zinc metavanadate (ZnV2O6) (C2), neutral Zn on the vanadium site (Zn(V)), 36-atom simulation cell; r²SCAN; net spin moment of the cell: 1 μB; largest spin moment on one atom: 0.787 μB
HfTiN2 (P4/mmm), Ta substituting for Hf, 1 in 8; PET-OMat-S (machine-learned potential); substitution energy: 1.46 eV
Bi2Al2Te3 (R-3m), Se substitutional on Te (Se(Te)) (3-fold site), 1/12 substitution; PBEsol; density of states within about 0.4 eV of the Fermi level: 0.272 states/eV per atom
VSeTe (P-3m1), 2D form, 3-layer stack; r²SCAN; magnetic moment: 0.33 μB per atom
zinc-blende SiGe (F-43m); r²SCAN; theoretical smallest direct gap: 2.151 eV
AlGa2In2As5 (R3m), neutral In on the As site (In(As)) (next to 1 Al and 3 In), 40-atom simulation cell; PBE+D3(BJ) (remark: doubtful); net spin moment of the cell: 0.000 μB
ScCu2N2I (100) surface (I-4m2), 4.0 Å thick film; PBE; mean distance to the nearest neighbour: 2.063 Å; distance between the film's outermost nuclei: 7.840 Å; shortest distance between two atoms: 1.801 Å
TaW (Cmme), (110) surface, 5.2 Å film; PBEsol; surface energy: 3.44 J/m²
Al2Ga2N2AsP (Pm); MACE-MPA-0 (machine-learned potential); energy of mixing from GaAlNP and GaAlNAs in the R3m structure: 5.862 meV/atom
ZnHgCd2S4 (P3m1), neutral missing S atom (v(S)) (next to 1 Cd and 3 Hg), 32-atom cell, chemical potentials of the pure elements; PET-MAD-S 1.6+D3(BJ) (machine-learned potential); formation energy: 1.72 eV
zinc-blende gallium arsenide (110) surface (F-43m), 8.0 Å thick film; LDA; electron affinity: 4.12 eV; vs measured: electron affinity 4.07 eV (single crystal, (110) face, photoelectric threshold minus gap)
baddeleyite titanium dioxide (001) surface, 7.4 Å thick film; PBE; electron affinity: 4.87 eV; vs measured: TiO2 (phase not stated): electron affinity 4.1 eV
HfSSe (P3m1), sheet, 5 layers; MS2 (remark: doubtful); electron affinity: 5.12 eV
Bi3SbS2Te4 (Cm), neutral missing Te atom (v(Te)) (next to 6 Bi), 30-atom simulation cell; r²SCAN+D3(BJ); mean outward shift of the defect site's first shell of neighbours: -0.104 Å; largest shift of a host atom: 0.377 Å
Al3Rh2Co (P-3m1); PBE; theoretical band gap: 0.00 eV
corundum-type indium oxide; PBE; theoretical band gap: 1.21 eV; vs measured: optical gap 3.7 eV (corundum (α))